First-principles data

At the rev-vdW-DF2//r²SCAN+rVV10 level, the reaction aniline → C6H6N* + H* (by C-H scission) on clean (111) surface of copper (surface cell area 0.88 nm²) (remark: r2SCAN+rVV10 missed its lab check on barriers) shows an activation barrier from the adsorbed state of 1.50 eV and a transition-state energy relative to the separated reactants of 0.64 eV.
At the ωB97M-V//r²SCAN+rVV10 level, the reaction O-H* + Si(nPr)(OMe)3 → O-Si(nPr)(OMe)2* + MeOH (first ligand exchange) on amorphous SiO2 with 4.1 OH per nm² (1.45 nm² cell) (remark: r2SCAN+rVV10 missed its lab check on barriers; one patch of a glass that a learned potential made) shows an activation energy from the adsorbed state of 1.48 eV, a transition-state energy relative to the separated reactants of 0.01 eV, a reverse barrier height with respect to the products in their adsorbed state of 1.45 eV and a max(E_j − E_i) over all states i and later states j of the reaction path, including the desorbed state of 1.48 eV.
According to r²SCAN+rVV10, the reaction Al(CH3)3(g) → Al(CH3)2* + CH3* (dissociative adsorption) at the two atoms of one dimer (bare Si and bare Si) on (2×1)-reconstructed Si(001) slab with the remaining surface sites capped by H atoms (cell area 2.36 nm²) (remark: this method missed its lab check on barriers; no saddle was found; the barrier from the intact adsorbed state is unknown) has an activation barrier (from the start of the path) of 0.00 eV.
According to rev-vdW-DF2//r²SCAN+rVV10, the reaction C4H9O2* + H* → C4H10O2 at a full inhibitor layer of butanal (bound by butanal + H* → C4H9O*; 3.0 per nm²) on hydroxylated monoclinic ZrO2(-111), with 4.5 bridging OH per nm² (1.33 nm² cell) (remark: r2SCAN+rVV10 missed its lab check on layers' densities and losses; the reference surface relaxed to a lower form) has a kinetic barrier of 0.85 eV, a ΔE_rxn to the adsorbed products of 0.62 eV, a ΔE_rxn (separated products) of 2.23 eV and a gaseous product desorption energy of 1.61 eV.
At the r²SCAN+rVV10 level, the reaction Si3H8(g) → SiH(SiH3)2* + H* (dissociative adsorption) at neighbouring atoms of two dimers in one row (bare Ge and bare Ge) on clean Ge(001)-(2×1) surface (2.56 nm² supercell) (remark: this method missed its lab check on barriers) shows an activation energy from the adsorbed state of 0.57 eV, a transition-state energy relative to the separated reactants of -0.19 eV, a barrier for the reverse reaction of 1.56 eV and an energetic span δE, max(E_j − E_i) with state j after state i of 0.57 eV.
According to r²SCAN+rVV10, the reaction CH3Cl(g) → CH3* + Cl* (dissociative adsorption) at two neighbouring top atoms (bare C and bare C) on otherwise H-terminated 4H-SiC(000-1) (0.98 nm² supercell) (remark: this method missed its lab check on barriers; a higher saddle may lie on the way; a spin crossing wasn't calculated) has an activation energy from the adsorbed state of 1.12 eV, a transition-state energy relative to the separated reactants of 0.84 eV, a barrier for the reverse reaction of 4.32 eV and an energetic span δE, max(E_j − E_i) with state j after state i of 1.12 eV.
According to HSE06-D3(BJ)//r²SCAN+rVV10, the etch step (*N)2(*NH)SiF + H2O(g) → (*N)2SiF(OH)···*NH2 (H2O adding across the Si-N back bond (to *NH)) on β-Si3N4(0001) with 6.0 F and 6.0 NH per nm² (1.50 nm² cell) (remark: r2SCAN+rVV10 missed its lab check on barriers) has an activation energy from the adsorbed state of 1.71 eV, a transition-state energy relative to the separated reactants of 1.32 eV and a reverse activation barrier of 0.65 eV.
According to RPBE//r²SCAN+rVV10, the reaction NMe3 → C3H8N* + H* (by C-H scission; NMe3 = trimethylamine) on bare Mo(110) (1.12 nm² cell) (remark: r2SCAN+rVV10 missed its lab check on barriers) has an activation barrier from the adsorbed state of 0.74 eV and a transition-state energy relative to the separated reactants of 0.62 eV.
According to r²SCAN+rVV10, the reaction O-H* + MoF6 → O-MoF5* + HF on amorphous Ta2O5 with 4.7 OH/nm² (surface cell area 1.27 nm²) (remark: this method missed its lab check on barriers; a lower path may exist; a proton moves first, over the path's highest saddle; includes a surface proton's move; one patch of a glass that a learned potential made; other bonds change too; the slab has a lower form) has an activation barrier from the adsorbed state of 0.10 eV.
According to r²SCAN+rVV10, the reaction In(CH3)3(g) → In(CH3)2* + CH3* (dissociative adsorption; In(CH3)2 goes to the As atom and CH3 to the Ga atom) at the two atoms of one dimer (bare Ga and bare As) on clean c(4×4)α-reconstructed GaAs(001) surface (dimer located midway along its block, lateral cell area 1.28 nm²) (remark: this method missed its lab check on barriers; a lower path may exist; no saddle was found) has an activation energy from the start of the reaction path of 0.00 eV.
According to rev-vdW-DF2//r²SCAN+rVV10, the reaction N2H4 → NHNH2* + H* (dissociative adsorption) on bare W(110) (1.13 nm² cell) (remark: r2SCAN+rVV10 missed its lab check on barriers) has an activation energy from the adsorbed state of 0.61 eV, a transition-state energy relative to the separated reactants of -1.23 eV and a barrier for the reverse reaction of 1.91 eV.
At the PBE0-D3(BJ) on r²SCAN+rVV10 geometries level, the reaction Si-H + H2 → Si-H + H2 of one molecule with one Si-H bond in hydrogenated amorphous silicon, with 10% H (modelled as H12Si108) (at one 1.5 Å bond picked for a low transition state, with the attacked Si bonded to 1 H and 3 Si, and the leaving H to 1 Si) (remark: barely checked against measurements; a learned potential made the glass; other bonds change too; probably about 0.2 eV too low, to judge by coupled cluster on molecules; the highest of 2 saddles; a higher saddle may lie on the way) shows an E_a (from the molecule's lowest state next to the bond) of 0.81 eV.